Computed values

r²SCAN gives the (010) surface of La3Ni4 [Cmcm] (no spin) an electron work function of 2.22 eV.
r²SCAN+U gives MnFeF5 [P21/c] a max. atomic moment of 4.15 Bohr magnetons, a magnetization of 0.00 T and a magnetic energy difference ΔE = E$_{other}$ − E$_{FM}$ (lowest-energy other order) of -84 meV per magnetic atom.